Simulation summary

formula	symmetry	case	functional	result
CuGeSiP3	Cm	(010) surface	RPBE	DFT (RPBE) adsorption energy for O* 0.22 eV
SrNiSn3	I4mm	(112) surface	RPBE	DFT (RPBE) adsorption energy for O* 0.15 eV; RPBE-calculated adsorption energy E_ads for CO -1.40 eV; E_ads(O) − E_ads(CO) (RPBE) 1.55 eV
PdBi	P63/mmc	(10-10) surface, slab: large	RPBE	DFT (RPBE) adsorption energy for O* 1.60 eV
eta2-CuAl	C2/m, monoclinic	(010)-oriented surface	RPBE	DFT (RPBE) adsorption energy for O* -1.47 eV; RPBE-calculated adsorption energy E_ads for OH -1.30 eV; E_ads(O) − E_ads(OH) (RPBE) -0.17 eV